fluorine-passivated Si(100)-2×1 surface with one fluorine atom on each dimer atom, etch step (*Si)SiF3 + Cl2(g) → *SiCl + SiClF3(g) (Cl2 breaking the last Si-Si back bond; once the site has reacted with 2 F2), cell area 1.18 nm² / r²SCAN+rVV10 (remark: may include the relief of strain in an etched pit) / Si–Cl distance of the newly created bond at the product geometry 2.09 Å
OH-terminated α-quartz SiO2(0001) (9.7 geminal silanols/nm²), etch step (*O)2Si(OH)2 + HCl(g) → (*O)2SiCl(OH) + H2O(g) (HCl replacing OH), 1.44 nm² supercell / r²SCAN+rVV10 / equilibrium length of the newly formed Si-Cl bond in the optimized product structure 2.05 Å